Simulation summary

Within r2SCAN+rVV10, the etch step (*Ge)GeH2Cl → *GeCl + GeH2(g) (GeH2 leaving) on (111) surface of germanium with every outermost atom terminated by a single hydrogen atom (1.25 nm² surface cell) (remark: the saddle covers only part of the step; so low a frequency is only rough) is found to have a lower-bound value of the transition structure's imaginary frequency of 51 1/cm.